compound & system & theory & remark & ¹⁷O C_Q [MHz] & EFG asymmetry parameter η \\
\hline
amorphous InGaZnO₄ & O atom (neighbours Ga at 1.84 Å (which has 4 O), Zn at 1.93 Å (4 O), Zn at 2.05 Å (4 O); 2.95 Å from the defect) at an O vacancy (charge 0; the missing O was bonded to 1 Ga and 3 Zn; nearest metals Zn at 1.7 Å, Zn at 1.8 Å, Ga at 1.8 Å, Zn at 2.6 Å and In at 3.4 Å) & LAK on r2SCAN geometries & such values missed their lab check; a learned potential made the glass & -3.16 & 0.74 \\